DFT results

## Mg4STe3 (space group R3m)
DFT (r2SCAN) results
lowest optical phonon at the zone centre (negative if imaginary): 32.96 cm⁻¹

## Ni7Ge2Si2 (space group P3m1, trigonal)
MACE-MPA-0 (machine-learned potential) results
lowest optical phonon at the zone centre (negative if imaginary): 52.14 cm⁻¹

## Fe4Co3NiB4 (space group Amm2)
PET-OMat-S (machine-learned potential) results
lowest optical phonon at the zone centre (negative if imaginary): 138.1 cm⁻¹

## Au3AgIn5 (space group I-4m2, tetragonal)
PET-OMat-S (machine-learned potential) results
lowest optical phonon at the zone centre (negative if imaginary): 32.40 cm⁻¹

## YAgCuSn (space group F-43m, cubic)
optPBE-vdW results
lowest optical phonon at the zone centre (negative if imaginary): 97.14 cm⁻¹

## Na4UO5 (space group I4/m, tetragonal), under uniaxial strain of +0.75% in the [001] direction
DFT (PBEsol) results
lowest optical phonon at the zone centre (negative if imaginary): 110.2 cm⁻¹
mean electronic relative permittivity: 3.523
long-wavelength refractive index (mean over directions): 1.877
birefringence (extraordinary less ordinary index): 0.107

## ScTiCo2 (space group P4/mmm, tetragonal)
PET-OMat-S (machine-learned potential) results
lowest optical phonon at the zone centre (negative if imaginary): 140.6 cm⁻¹

## Au2Ge3 (space group P6_3/mmc, hexagonal)
PET-OMAD-S (machine-learned potential) results
lowest optical phonon at the zone centre (negative if imaginary): 11.21 cm⁻¹

## TiNi5 (space group P6_3/mmc, hexagonal)
MEAM (force field) results
lowest optical phonon at the zone centre (negative if imaginary): 47.70 cm⁻¹

## Hf2ZrVO8 (space group P-42m, tetragonal)
PET-OMat-S (machine-learned potential) results
lowest optical phonon at the zone centre (negative if imaginary): 94.24 cm⁻¹

## MnWB (space group P4/mbm, tetragonal)
hybrid DFT (HSE06) results
remark: doubtful
lowest optical phonon at the zone centre (negative if imaginary): 115.8 cm⁻¹

## V3Pt5 (space group P4/mmm)
PET-OMat-S (machine-learned potential) results
lowest optical phonon at the zone centre (negative if imaginary): 41.67 cm⁻¹

## ordered LaTiHf0.5Zr0.5Pt2 (space group C222, orthorhombic)
DFT (PBEsol) results
lowest optical phonon at the zone centre (negative if imaginary): 61.23 cm⁻¹

## Hf3V2C2N3 (space group R3m, rhombohedral)
MACE-MPA-0 (machine-learned potential) results
lowest optical phonon at the zone centre (negative if imaginary): 73.97 cm⁻¹

## BaIn2O4 (space group I4/mmm, tetragonal)
PBEsol+D3(BJ) results
lowest optical phonon at the zone centre (negative if imaginary): 40.45 cm⁻¹

## Al8GaSi (space group P1, triclinic)
PET-OMAD-S (machine-learned potential) results
remark: doubtful
lowest optical phonon at the zone centre (negative if imaginary): 104.2 cm⁻¹